First-principles data

[r²SCAN] rhombohedral CrMo2C2 [R-3m, no. 166]: density of states within about 0.2 eV of the Fermi level = 0.489 states/eV per atom, spin polarisation near the Fermi level = -7.16 %, largest spin moment on one atom = 2.123 μB